Relaxed structures from a DFT study of Re on Zn's site in Zn4SeS3 (P-43m)

They can include metastable forms and reference structures, such as a clean host or a free molecule. Learned potentials proposed many of the starting structures, and made any amorphous part.

A periodic cell (ReS36Se12Zn47, charge +2, atomic moments summing to 0.9 μB), relaxed in r2SCAN:
96
Lattice="5.4591 10.9182 5.4591 5.4591 5.4591 -10.9182 -5.4591 10.9182 -5.4591" pbc="T T T"
Se 0.049 16.395 -16.327
S 2.685 16.395 -13.69
Zn 4.082 23.235 -12.294
Zn 1.329 14.905 -12.249
Zn 4.125 17.842 -12.249
Se 0.008 10.907 -10.908
Se 5.47 10.922 -10.905
S 2.737 13.645 -10.915
Se 0.007 16.384 -10.897
Se 5.458 16.356 -10.917
S 2.736 19.096 -10.895
Se 5.464 21.818 -10.911
Zn 4.011 9.551 -9.568
Zn 1.406 12.302 -9.511
Zn -1.417 14.961 -9.527
Zn 4.057 14.981 -9.5
Zn 1.409 17.773 -9.485
Zn 6.866 17.771 -9.509
Zn 4.081 20.43 -9.489
Zn 6.861 23.208 -9.514
S 5.527 8.158 -8.219
S 2.744 10.904 -8.176
S 5.46 13.645 -8.189
S -0.001 13.653 -8.184
S 2.724 16.365 -8.177
S 8.201 16.359 -8.173
S -0.006 19.09 -8.184
S 5.46 19.081 -8.177
S 2.73 21.819 -8.187
S 8.191 21.821 -8.184
S 5.455 24.546 -8.188
Zn 1.391 9.501 -6.875
Zn -1.331 12.246 -6.929
Zn 4.077 12.319 -6.852
Zn 6.846 14.968 -6.855
Zn 9.464 17.832 -6.911
Zn 1.39 20.421 -6.866
Zn 6.843 20.427 -6.87
Zn 3.988 6.788 -6.788
Zn 6.929 9.561 -6.799
Zn 1.409 14.971 -6.841
Zn 4.05 17.762 -6.847
Zn 4.05 23.199 -6.848
S 2.735 8.195 -5.458
Se 0.02 10.924 -5.451
Se 5.464 10.91 -5.458
S 2.731 13.631 -5.463
S 8.202 13.655 -5.458
Se -0.001 16.369 -5.452
Se 5.448 16.359 -5.461
S 2.714 19.093 -5.46
S 8.177 19.09 -5.451
S 2.73 24.559 -5.469
Se 0.01 5.449 -5.448
S -2.761 13.618 -5.391
Zn -1.334 9.446 -4.128
Zn 4.049 14.962 -4.067
Zn 6.818 17.762 -4.062
Zn 4.055 20.411 -4.08
Zn 1.407 6.846 -4.05
Zn 4.076 9.514 -4.045
Re -4.036 12.322 -4.036
Zn 1.431 12.314 -4.049
Zn 6.874 12.311 -4.049
Zn 9.47 14.936 -4.003
Zn -1.34 15.019 -3.988
Zn 1.408 17.77 -4.043
S 2.741 5.445 -2.714
S 0.001 8.187 -2.719
S 2.74 10.908 -2.731
S 0.021 13.637 -2.72
S 5.456 13.634 -2.743
S -2.719 16.387 -2.718
S 2.729 16.36 -2.727
S 8.172 16.379 -2.729
S -0.001 19.114 -2.714
S 5.447 19.099 -2.727
S 2.728 21.838 -2.745
Zn 1.348 4.092 -1.447
Zn -1.41 6.843 -1.408
Zn 4.064 6.86 -1.38
Zn 1.418 9.523 -1.4
Zn 4.071 12.305 -1.405
Zn 1.428 14.971 -1.376
Zn 6.837 14.953 -1.403
Zn 4.069 17.739 -1.406
Zn 1.454 20.394 -1.447
S 2.728 8.186 0.003
Se 5.455 10.9 -0.008
S 2.739 13.623 0.004
S 2.728 19.086 -0.002
Zn 1.411 6.872 1.413
Zn 4.061 9.51 1.388
Zn 6.854 12.303 1.361
Zn 4.047 14.968 1.386
S 5.465 13.63 2.72

A periodic cell (ReS18Se6Zn23, charge +3, net moment 2 μB), relaxed in HSE06:
48
Lattice="-5.4591 -5.4591 5.4591 -5.4591 5.4591 5.4591 -5.4591 0 -10.9182" pbc="T T T"
Zn -6.958 1.282 -6.775
Se -10.908 0.017 -5.453
S -8.194 2.732 -5.469
Se -10.863 -5.406 -5.406
S -8.238 -2.788 -5.39
Se -5.455 0.001 -5.447
Zn -9.514 1.393 -4.055
Re -9.493 -4.053 -4.046
Zn -6.773 -1.327 -3.933
S -10.838 -2.795 -2.789
S -8.183 0.026 -2.725
S -2.714 -0.004 -2.706
S -10.925 2.734 -2.736
S -5.463 2.731 -2.719
Zn -12.236 1.281 -1.503
Zn -4.052 -1.376 -1.377
Zn -6.837 1.41 -1.375
Zn -6.755 -3.942 -1.309
Zn -9.39 -1.331 -1.317
Zn -9.601 3.96 -1.301
S -8.193 -2.747 0.028
Se -10.899 0.004 -0.003
Se -5.468 -0.008 0.002
S -8.167 2.743 -0.001
Zn -12.212 -1.499 1.307
Zn -9.51 -4.064 1.446
Zn -6.86 -1.38 1.403
Zn -9.465 1.401 1.407
Zn -4.123 1.409 1.395
Zn -6.86 4.085 1.405
Zn -1.485 -1.466 1.471
S -5.455 -2.76 2.703
S -8.174 0 2.734
S -2.754 -0.005 2.721
S -13.699 0.06 2.672
S -10.877 2.727 2.724
S -5.476 2.754 2.746
Zn -6.943 -3.96 3.983
Zn -9.518 -1.378 4.034
Zn -4.191 -1.337 3.966
Zn -6.866 1.404 4.049
Se -10.927 -0.018 5.437
S -8.167 2.744 5.449
S -8.224 -2.748 5.46
Zn -6.953 -1.331 6.723
Zn -9.528 1.403 6.794
S -8.202 -0.006 8.16
Zn -9.452 -1.466 9.435

A periodic cell (ReS18Se6Zn23, charge +1), relaxed in HSE06 with forces of up to 0.14 eV/Å left:
48
Lattice="-5.4591 -5.4591 5.4591 -5.4591 5.4591 5.4591 -5.4591 0 -10.9182" pbc="T T T"
Zn -6.89 1.358 -6.849
Se -5.463 -0.011 -5.467
S -8.194 2.719 -5.475
Se -10.903 -5.443 -5.444
S -8.215 -2.764 -5.434
Re -9.508 -4.055 -4.056
Zn -9.524 1.384 -4.068
Zn -6.841 -1.387 -4.034
S -10.887 -2.766 -2.765
S -8.193 -0.001 -2.737
S -2.729 -0.007 -2.727
S -10.929 2.721 -2.739
S -5.473 2.725 -2.737
Zn -6.837 -4.034 -1.385
Zn -9.489 -1.391 -1.388
Zn -4.067 -1.398 -1.399
Zn -12.306 1.357 -1.439
Zn -6.86 1.394 -1.4
Zn -9.545 4.026 -1.388
S -8.198 -2.746 0
Se -10.922 -0.011 -0.015
Se -5.469 -0.008 -0.005
S -8.191 2.73 -0.014
Zn -9.524 -4.068 1.406
Zn -12.3 -1.434 1.365
Zn -6.868 -1.401 1.392
Zn -9.514 1.393 1.39
Zn -4.085 1.394 1.394
Zn -6.868 4.06 1.393
S -5.466 -2.748 2.713
S -13.676 0.028 2.692
S -8.194 -0.006 2.72
S -2.743 -0.016 2.724
S -10.912 2.722 2.719
S -5.472 2.733 2.729
Zn -6.889 -4.038 4.034
Zn -9.527 -1.399 4.042
Zn -4.104 -1.396 4.026
Zn -6.869 1.391 4.049
Zn -4.049 4.034 4.03
Se -10.931 -0.012 5.444
S -8.187 2.728 5.448
S -8.21 -2.742 5.451
Se -5.464 -0.006 5.451
Zn -6.888 -1.397 6.812
Zn -9.527 1.392 6.832
Zn -6.888 4.033 6.872
S -8.196 -0.018 8.17

A periodic cell (ReS18Se6Zn23, charge -1, net moment 4 μB), relaxed in HSE06 with forces of up to 0.10 eV/Å left:
48
Lattice="-5.4591 -5.4591 5.4591 -5.4591 5.4591 5.4591 -5.4591 0 -10.9182" pbc="T T T"
Zn -6.833 -1.36 -9.521
Zn -9.524 -1.423 -6.827
Zn -6.942 1.362 -6.836
S -8.117 -2.707 -5.472
Se -5.402 0.047 -5.506
S -8.237 2.716 -5.463
Se -10.844 -5.357 -5.328
Zn -6.79 -1.348 -4.082
Zn -9.54 1.407 -4.033
Re -9.285 -3.8 -3.631
S -8.141 0.042 -2.761
S -11.167 -2.676 -2.728
S -2.706 -0.018 -2.678
S -10.954 2.707 -2.713
S -5.453 2.711 -2.712
Zn -7.242 -3.751 -1.704
Zn -9.219 -1.766 -1.698
Zn -4.057 -1.413 -1.37
Zn -12.287 1.318 -1.365
Zn -6.863 1.415 -1.372
Zn -9.523 3.985 -1.384
Se -10.79 -0.122 -0.142
Se -5.465 0.001 0.029
S -8.19 2.706 0.046
S -8.157 -2.691 0.195
Zn -12.205 -1.453 1.273
Zn -9.568 1.324 1.362
Zn -4.086 1.427 1.426
Zn -6.831 4.123 1.357
Zn -9.49 -4.078 1.467
Zn -6.837 -1.346 1.516
S -13.585 -0.229 2.696
S -2.776 -0.022 2.73
S -10.872 2.752 2.697
S -5.481 2.771 2.745
S -5.466 -2.74 2.788
S -8.214 0.036 2.788
Zn -6.85 -4.079 4.143
Zn -9.617 -1.331 4.101
Zn -6.87 1.437 4.083
Zn -4.118 4.116 4.118
S -8.264 -2.709 5.442
Se -11.062 0.135 5.352
Se -5.471 0.002 5.471
S -8.193 2.74 5.503
Zn -6.989 -1.325 6.813
Zn -9.613 1.384 6.823
S -8.268 0.04 8.198

A periodic cell (ReS18Se6Zn23, charge -2, net moment 3 μB), relaxed in HSE06:
48
Lattice="-5.4591 -5.4591 5.4591 -5.4591 5.4591 5.4591 -5.4591 0 -10.9182" pbc="T T T"
Zn -6.841 -1.377 -9.489
Zn -6.949 1.363 -6.877
Zn -9.584 4.134 -6.759
Zn -9.503 -1.497 -6.719
Se -5.351 0.069 -5.559
S -8.238 2.699 -5.474
Se -10.947 -0.004 -5.421
Se -10.847 -5.339 -5.261
S -8.163 -2.764 -5.286
Zn -6.748 -1.313 -4.135
Zn -9.549 1.42 -4.014
Re -9.407 -3.884 -3.624
S -8.098 0.086 -2.788
S -11.239 -2.625 -2.738
S -2.692 -0.021 -2.669
S -10.982 2.694 -2.673
S -5.414 2.695 -2.729
Zn -7.375 -3.631 -1.963
Zn -9.151 -1.858 -1.938
Zn -9.461 3.997 -1.453
Zn -4.054 -1.407 -1.364
Zn -6.836 1.426 -1.377
Zn -12.328 1.341 -1.255
Se -10.758 -0.121 -0.158
Se -5.463 -0.003 0.05
S -8.17 2.721 0.035
S -8.122 -2.671 0.163
Zn -12.165 -1.474 1.242
Zn -9.566 1.329 1.349
Zn -9.424 -4.051 1.423
Zn -6.806 4.128 1.356
Zn -6.856 -1.372 1.526
Zn -4.084 1.407 1.46
S -13.52 -0.25 2.639
S -10.836 2.783 2.673
S -5.471 -2.736 2.832
S -2.808 -0.077 2.774
S -8.21 0.043 2.797
S -5.475 2.774 2.773
Zn -9.629 -1.325 4.105
Zn -6.871 1.433 4.099
Zn -6.851 -4.086 4.173
Se -11.054 0.141 5.358
S -8.291 -2.72 5.452
S -8.2 2.738 5.521
Zn -7.056 -1.305 6.83
Zn -9.638 1.381 6.849
S -8.291 0.071 8.243

A periodic cell (ReS18Se6Zn23, charge -3, net moment 2 μB), relaxed in HSE06:
48
Lattice="-5.4591 -5.4591 5.4591 -5.4591 5.4591 5.4591 -5.4591 0 -10.9182" pbc="T T T"
Zn -6.745 -1.296 -9.519
Zn -6.863 1.29 -6.777
S -8.131 -2.746 -5.726
S -8.214 2.718 -5.492
Se -10.896 -0.034 -5.444
Se -10.728 -5.252 -5.282
Se -5.557 -0.126 -5.328
Zn -4.08 1.325 -4.078
Zn -9.502 1.438 -4.046
Re -9.184 -3.695 -3.751
Zn -7.297 -1.831 -3.746
S -11.182 -2.758 -2.702
S -2.664 0.015 -2.678
S -8.153 0.172 -2.691
S -10.93 2.716 -2.739
Zn -7.338 -3.725 -1.881
Zn -9.207 -1.843 -1.87
Zn -3.992 -1.386 -1.366
Zn -12.249 1.281 -1.426
Zn -6.835 1.5 -1.373
Zn -14.994 -1.298 -1.318
Zn -9.579 4.046 -1.322
Se -10.801 -0.114 -0.102
Se -5.451 0.021 0.018
S -8.189 -2.731 0.144
S -8.168 2.74 0.077
Zn -12.263 -1.407 1.322
Zn -6.879 -1.381 1.429
Zn -9.565 1.349 1.368
Zn -4.058 1.446 1.413
Zn -6.798 4.135 1.371
S -10.868 -2.727 2.721
S -5.477 -2.737 2.703
S -13.651 -0.258 2.731
S -2.758 0.002 2.693
S -8.165 0.033 2.77
S -10.754 2.739 2.774
S -5.445 2.783 2.768
Zn -4.068 -1.424 3.996
Zn -6.775 -4.079 4.135
Zn -9.584 -1.324 4.074
Zn -6.827 1.416 4.096
S -8.237 -2.724 5.4
Se -11.013 0.116 5.356
S -8.115 2.77 5.514
Zn -6.93 -1.427 6.832
Zn -9.56 1.381 6.797
S -8.234 -0.002 8.135

A periodic cell (ReS18Se6Zn23, charge +5), relaxed in HSE06 with forces of up to 0.24 eV/Å left:
48
Lattice="-5.4591 -5.4591 5.4591 -5.4591 5.4591 5.4591 -5.4591 0 -10.9182" pbc="T T T"
Zn -7.079 1.19 -6.667
Se -10.826 -5.373 -5.374
Se -10.876 0.027 -5.421
Se -5.428 0.037 -5.449
S -8.209 2.756 -5.449
S -8.28 -2.823 -5.298
Re -9.504 -4.071 -4.053
Zn -9.5 1.419 -4.032
Zn -6.665 -1.216 -3.818
S -10.741 -2.844 -2.813
S -2.709 -0.01 -2.696
S -8.176 0.062 -2.711
S -5.437 2.721 -2.697
S -10.914 2.757 -2.742
Zn -12.129 1.183 -1.609
Zn -4.034 -1.357 -1.354
Zn -6.816 1.425 -1.354
Zn -6.656 -3.848 -1.219
Zn -9.275 -1.211 -1.189
Zn -9.671 3.849 -1.175
Se -5.471 -0.013 0.009
Se -10.89 0.051 0.045
S -8.133 2.739 0.029
S -8.186 -2.748 0.057
Zn -12.097 -1.595 1.242
Zn -6.857 -1.363 1.418
Zn -4.162 1.436 1.376
Zn -6.852 4.107 1.418
Zn -9.486 -4.06 1.479
Zn -1.558 -1.523 1.526
Zn -9.409 1.42 1.455
S -13.729 0.121 2.643
S -5.45 -2.775 2.7
S -2.759 0.03 2.686
S -10.845 2.738 2.734
S -8.149 0.002 2.759
S -5.49 2.757 2.752
Zn -4.293 -1.224 3.845
Zn -7.011 -3.898 3.922
Zn -9.512 -1.363 4.024
Zn -6.852 1.407 4.064
Se -10.919 -0.031 5.438
S -8.16 2.743 5.444
S -8.234 -2.754 5.463
Zn -7.073 -1.215 6.617
Zn -9.54 1.419 6.764
S -8.233 0.024 8.16
Zn -9.401 -1.529 9.363

A periodic cell (ReS18Se6Zn23, charge +4, net moment 1 μB), relaxed in HSE06 with forces of up to 0.44 eV/Å left:
48
Lattice="-5.4591 -5.4591 5.4591 -5.4591 5.4591 5.4591 -5.4591 0 -10.9182" pbc="T T T"
Zn -7.051 1.22 -6.709
Se -5.449 0.016 -5.453
S -8.211 2.749 -5.463
Se -10.825 -5.4 -5.374
Se -10.902 0.019 -5.44
S -8.286 -2.788 -5.347
Re -9.496 -4.081 -4.059
Zn -9.511 1.403 -4.046
Zn -6.732 -1.288 -3.891
S -10.763 -2.798 -2.83
S -8.178 0.039 -2.726
S -2.72 -0.016 -2.71
S -5.456 2.724 -2.72
S -10.924 2.756 -2.75
Zn -12.165 1.218 -1.581
Zn -4.044 -1.377 -1.37
Zn -6.832 1.417 -1.371
Zn -9.343 -1.308 -1.291
Zn -9.621 3.934 -1.269
Zn -6.684 -3.876 -1.247
S -8.189 -2.749 0.042
Se -10.881 0.015 0.002
Se -5.474 -0.017 -0.002
S -8.163 2.742 0.001
Zn -12.161 -1.535 1.271
Zn -6.859 -1.377 1.412
Zn -9.439 1.403 1.419
Zn -4.151 1.412 1.387
Zn -6.863 4.081 1.407
Zn -9.505 -4.066 1.453
Zn -1.531 -1.48 1.491
S -13.733 0.06 2.644
S -5.457 -2.776 2.703
S -8.166 -0.003 2.743
S -2.78 -0.001 2.712
S -10.86 2.73 2.72
S -5.482 2.753 2.748
Zn -7.007 -3.918 3.928
Zn -4.23 -1.323 3.943
Zn -9.516 -1.381 4.023
Zn -6.866 1.405 4.051
Se -10.924 -0.037 5.437
S -8.235 -2.759 5.461
S -8.169 2.738 5.452
Zn -7.003 -1.3 6.677
Zn -9.537 1.4 6.782
S -8.215 -0.001 8.151
Zn -9.445 -1.476 9.407

A periodic cell (ReS18Se6Zn23, charge -1), relaxed in HSE06:
48
Lattice="-5.4591 -5.4591 5.4591 -5.4591 5.4591 5.4591 -5.4591 0 -10.9182" pbc="T T T"
Zn -9.468 -1.486 -6.808
Zn -6.909 1.287 -6.801
Se -10.774 -5.37 -5.367
S -8.277 -2.86 -5.355
Se -5.441 -0.056 -5.436
S -8.207 2.703 -5.439
Zn -6.904 -1.475 -4.097
Zn -12.242 4.1 -4.094
Zn -9.543 1.407 -4.03
Re -9.796 -3.765 -3.768
S -5.453 -2.728 -2.722
S -8.155 0.01 -2.747
S -2.704 -0.004 -2.717
S -10.932 2.731 -2.707
S -11.169 -2.533 -2.495
Zn -6.907 -4.097 -1.474
Zn -9.474 4.117 -1.48
Zn -14.963 -1.366 -1.37
Zn -9.43 -1.399 -1.393
Zn -4.051 -1.402 -1.403
Zn -12.356 1.413 -1.355
Zn -6.845 1.413 -1.414
S -8.156 -2.758 0.02
Se -10.885 0.003 -0.005
Se -5.455 0.002 0
S -8.182 2.753 -0.028
Zn -9.522 -4.069 1.402
Zn -6.848 -1.404 1.41
Zn -12.366 -1.342 1.391
Zn -9.524 1.422 1.386
Zn -4.051 1.393 1.417
Zn -6.844 4.064 1.38
S -13.743 0.111 2.6
S -10.925 -2.713 2.701
S -5.461 -2.735 2.737
S -2.747 -0.056 2.725
S -8.181 0.012 2.723
S -5.447 2.749 2.728
Zn -9.523 -1.404 4.039
Zn -6.792 -4.111 4.106
Zn -6.837 1.402 4.053
S -8.204 -2.753 5.431
Se -10.921 0.012 5.426
Se -5.434 -0.005 5.434
S -8.158 2.748 5.452
Zn -6.902 -1.366 6.78
Zn -9.523 1.423 6.845
S -8.204 0.024 8.157

A periodic cell (ReS18Se6Zn23, charge -1, net moment 2 μB), relaxed in HSE06 with forces of up to 0.13 eV/Å left:
48
Lattice="-5.4591 -5.4591 5.4591 -5.4591 5.4591 5.4591 -5.4591 0 -10.9182" pbc="T T T"
Zn -6.833 -1.371 -9.51
Zn -6.936 1.365 -6.873
Zn -9.589 4.126 -6.786
Zn -9.513 -1.481 -6.741
Se -5.364 0.074 -5.542
S -8.234 2.699 -5.483
Se -10.837 -5.343 -5.287
S -8.189 -2.788 -5.275
Zn -6.76 -1.325 -4.126
Zn -9.549 1.405 -4.017
Re -9.383 -3.897 -3.565
S -11.18 -2.627 -2.788
S -8.116 0.051 -2.778
S -2.696 -0.022 -2.672
S -10.974 2.7 -2.677
S -5.44 2.702 -2.721
Zn -7.305 -3.675 -1.796
Zn -9.159 -1.821 -1.779
Zn -4.057 -1.412 -1.37
Zn -6.849 1.41 -1.373
Zn -9.492 4 -1.427
Zn -12.333 1.326 -1.294
Se -10.764 -0.12 -0.175
Se -5.459 -0.003 0.042
S -8.183 2.723 0.022
S -8.131 -2.668 0.202
Zn -12.153 -1.497 1.211
Zn -9.567 1.331 1.346
Zn -6.817 4.131 1.348
Zn -9.448 -4.064 1.46
Zn -6.832 -1.342 1.541
Zn -4.084 1.408 1.451
S -13.529 -0.229 2.612
S -10.861 2.774 2.675
S -5.478 2.778 2.749
S -5.46 -2.736 2.819
S -2.786 -0.065 2.77
S -8.215 0.053 2.792
Zn -9.626 -1.322 4.096
Zn -6.877 1.453 4.083
Zn -6.848 -4.084 4.157
Se -11.07 0.148 5.337
S -8.285 -2.723 5.443
Se -5.482 0.01 5.472
S -8.2 2.744 5.515
Zn -7.051 -1.286 6.78
Zn -9.635 1.39 6.827
S -8.286 0.058 8.22

A periodic cell (ReS18Se6Zn23, charge -1, net moment 4 μB), relaxed in HSE06:
48
Lattice="-5.4591 -5.4591 5.4591 -5.4591 5.4591 5.4591 -5.4591 0 -10.9182" pbc="T T T"
Zn -6.836 -1.361 -9.514
Zn -9.517 -1.431 -6.809
Zn -6.94 1.366 -6.842
Zn -9.575 4.117 -6.797
S -8.126 -2.719 -5.454
Se -5.387 0.052 -5.517
S -8.24 2.71 -5.462
Se -10.847 -5.353 -5.328
Zn -6.779 -1.345 -4.107
Zn -9.54 1.404 -4.025
Re -9.315 -3.835 -3.598
S -8.13 0.034 -2.768
S -11.181 -2.663 -2.739
S -2.708 -0.021 -2.677
S -10.956 2.709 -2.711
S -5.445 2.71 -2.716
Zn -7.253 -3.736 -1.716
Zn -9.212 -1.777 -1.713
Zn -4.058 -1.415 -1.37
Zn -12.294 1.324 -1.351
Zn -6.859 1.411 -1.379
Zn -9.509 3.982 -1.391
Se -10.781 -0.122 -0.141
Se -5.47 -0.003 0.028
S -8.182 2.704 0.042
S -8.154 -2.678 0.195
Zn -12.192 -1.467 1.259
Zn -9.567 1.329 1.36
Zn -4.088 1.421 1.428
Zn -6.828 4.123 1.357
Zn -9.479 -4.074 1.464
Zn -6.835 -1.344 1.523
S -13.561 -0.241 2.692
S -2.776 -0.023 2.737
S -10.876 2.758 2.691
S -5.478 2.773 2.746
S -5.467 -2.739 2.799
S -8.217 0.039 2.785
Zn -6.86 -4.074 4.145
Zn -9.617 -1.329 4.1
Zn -6.874 1.442 4.08
Se -11.063 0.131 5.35
S -8.271 -2.708 5.448
Se -5.475 0.01 5.47
S -8.194 2.738 5.508
Zn -7.004 -1.309 6.808
Zn -9.624 1.389 6.825
S -8.275 0.049 8.204

A periodic cell (ReS18Se6Zn23, charge -2, net moment 3 μB), relaxed in HSE06:
48
Lattice="-5.4591 -5.4591 5.4591 -5.4591 5.4591 5.4591 -5.4591 0 -10.9182" pbc="T T T"
Zn -6.818 -1.355 -9.508
Zn -9.504 -1.437 -6.792
Zn -6.932 1.355 -6.849
Se -5.374 0.054 -5.507
S -8.245 2.703 -5.477
S -8.138 -2.702 -5.429
Se -10.83 -5.337 -5.298
Zn -6.791 -1.343 -4.111
Zn -9.545 1.423 -4.022
Re -9.337 -3.87 -3.641
S -8.115 0.087 -2.773
S -11.201 -2.698 -2.736
S -2.704 -0.013 -2.665
S -10.967 2.707 -2.698
S -5.434 2.71 -2.713
Zn -9.078 -1.904 -1.947
Zn -7.327 -3.77 -1.768
Zn -4.069 -1.413 -1.374
Zn -6.857 1.435 -1.367
Zn -9.502 3.99 -1.4
Zn -15.031 -1.328 -1.326
Zn -12.317 1.347 -1.307
Se -10.792 -0.118 -0.154
Se -5.466 0.008 0.041
S -8.191 2.704 0.067
S -8.158 -2.653 0.192
Zn -12.201 -1.456 1.255
Zn -9.46 -4.05 1.449
Zn -9.606 1.322 1.364
Zn -4.079 1.43 1.435
Zn -6.835 4.125 1.363
Zn -6.852 -1.349 1.524
S -13.554 -0.285 2.693
S -2.786 -0.034 2.732
S -10.883 2.758 2.706
S -5.468 -2.726 2.808
S -8.219 0.05 2.798
S -5.479 2.779 2.757
Zn -9.623 -1.323 4.104
Zn -6.874 1.443 4.095
Zn -6.84 -4.078 4.16
S -8.268 -2.702 5.447
Se -11.063 0.141 5.366
Se -5.479 0.007 5.48
S -8.197 2.751 5.513
Zn -6.987 -1.331 6.842
Zn -9.621 1.393 6.84
S -8.274 0.055 8.209

A periodic cell (ReS18Se6Zn23, net moment 1 μB), relaxed in HSE06:
48
Lattice="-5.4591 -5.4591 5.4591 -5.4591 5.4591 5.4591 -5.4591 0 -10.9182" pbc="T T T"
Zn -6.935 1.357 -6.809
S -8.134 -2.797 -5.504
Se -5.457 -0.012 -5.473
Se -10.872 -5.398 -5.417
S -8.221 2.73 -5.439
Zn -6.84 -1.426 -4.083
Zn -9.528 1.369 -4.066
Re -9.541 -3.917 -4.039
S -10.898 2.733 -2.761
S -10.999 -2.76 -2.66
S -8.197 -0.044 -2.748
S -2.725 -0.013 -2.732
S -5.484 2.722 -2.748
Zn -12.272 1.369 -1.468
Zn -6.863 -4.076 -1.419
Zn -14.988 -1.384 -1.387
Zn -9.531 -1.418 -1.385
Zn -4.058 -1.409 -1.4
Zn -6.873 1.373 -1.419
Zn -9.505 4.085 -1.441
S -8.191 -2.755 -0.006
Se -10.92 -0.005 -0.007
Se -5.466 -0.01 -0.007
S -8.194 2.73 -0.032
Zn -9.528 -4.071 1.397
Zn -12.342 -1.38 1.396
Zn -6.867 -1.409 1.388
Zn -1.385 -1.386 1.386
Zn -9.517 1.398 1.383
Zn -4.076 1.394 1.4
Zn -6.862 4.044 1.387
S -5.472 -2.747 2.712
S -8.194 -0.007 2.721
S -2.75 -0.023 2.722
S -13.701 0.078 2.653
S -10.909 2.718 2.726
S -5.465 2.731 2.74
Zn -9.536 -1.412 4.039
Zn -4.052 -1.445 4.044
Zn -6.863 -4.073 4.057
Zn -6.852 1.371 4.062
S -8.212 -2.745 5.443
Se -10.927 -0.013 5.444
Se -5.457 -0.051 5.455
S -8.171 2.726 5.452
Zn -9.523 1.397 6.84
Zn -6.891 -1.424 6.851
S -8.201 -0.01 8.168

A periodic cell (ReS18Se6Zn23, net moment 3 μB), relaxed in HSE06:
48
Lattice="-5.4591 -5.4591 5.4591 -5.4591 5.4591 5.4591 -5.4591 0 -10.9182" pbc="T T T"
Zn -6.95 1.382 -6.803
S -8.147 -2.793 -5.533
Se -10.914 -0.046 -5.457
Se -5.486 -0.014 -5.472
S -8.229 2.762 -5.441
Zn -6.86 -1.448 -4.086
Zn -9.524 1.384 -4.071
Re -9.483 -4.034 -4.02
S -8.205 -0.046 -2.757
S -2.749 -0.017 -2.762
S -10.899 2.758 -2.772
S -10.999 -2.793 -2.691
S -5.473 2.707 -2.743
Zn -12.258 1.383 -1.477
Zn -6.822 -4.039 -1.363
Zn -9.542 -1.442 -1.419
Zn -4.055 -1.41 -1.405
Zn -6.881 1.366 -1.424
Zn -9.518 4.06 -1.393
S -8.2 -2.739 -0.003
Se -10.908 -0.009 -0.021
Se -5.468 -0.008 -0.015
S -8.188 2.708 -0.01
Zn -9.544 -4.073 1.379
Zn -12.304 -1.391 1.392
Zn -6.872 -1.397 1.387
Zn -1.395 -1.351 1.379
Zn -9.512 1.385 1.394
Zn -4.084 1.401 1.394
Zn -6.859 4.039 1.391
S -5.473 -2.736 2.699
S -8.193 -0.011 2.731
S -2.755 -0.002 2.723
S -10.909 2.716 2.725
S -5.465 2.729 2.746
S -13.59 -0.004 2.782
Zn -6.918 -4.03 3.992
Zn -9.543 -1.41 4.044
Zn -4.058 -1.44 4.036
Zn -6.856 1.377 4.071
Se -5.487 -5.357 5.428
S -8.22 -2.74 5.439
Se -10.905 -0.011 5.473
S -8.174 2.734 5.458
Zn -6.882 -1.443 6.853
Zn -9.506 1.399 6.858
S -8.182 -0.007 8.173
Zn -9.539 -1.351 9.522

A periodic cell (ReS18Se6Zn23, net moment 5 μB), relaxed in HSE06:
48
Lattice="-5.4591 -5.4591 5.4591 -5.4591 5.4591 5.4591 -5.4591 0 -10.9182" pbc="T T T"
Zn -6.906 1.374 -6.845
S -8.14 -2.676 -5.565
Se -10.913 -5.45 -5.458
Se -5.458 -0.004 -5.475
S -8.215 2.72 -5.461
Zn -6.856 -1.4 -4.067
Zn -9.529 1.383 -4.071
Re -9.412 -3.955 -3.955
S -10.917 2.721 -2.759
S -11.023 -2.678 -2.683
S -8.198 -0.013 -2.742
S -2.731 -0.021 -2.741
S -5.45 2.695 -2.738
Zn -6.858 -4.064 -1.4
Zn -9.525 -1.4 -1.402
Zn -4.066 -1.411 -1.41
Zn -12.298 1.376 -1.444
Zn -6.866 1.381 -1.41
Zn -9.538 4.009 -1.378
S -8.199 -2.74 -0.014
Se -10.928 -0.002 -0.001
Se -5.468 -0.016 -0.012
S -8.189 2.696 0.008
Zn -9.512 -4.08 1.387
Zn -12.295 -1.449 1.376
Zn -6.875 -1.405 1.385
Zn -9.526 1.383 1.405
Zn -4.077 1.401 1.377
Zn -6.861 4.044 1.39
S -5.482 -2.738 2.711
S -8.197 -0.015 2.725
S -2.741 0.005 2.693
S -10.927 2.72 2.719
S -5.467 2.718 2.724
S -13.594 -0.107 2.781
Zn -6.867 -4.074 4.049
Zn -9.533 -1.41 4.046
Zn -4.088 -1.382 4.005
Zn -6.866 1.388 4.052
Zn -4.075 4.057 4.053
S -8.203 -2.74 5.438
Se -5.47 -0.016 5.447
S -8.193 2.721 5.446
Se -10.921 -0.014 5.455
Zn -6.912 -1.382 6.831
Zn -9.534 1.403 6.845
Zn -6.862 4.059 6.84
S -8.219 0.007 8.178
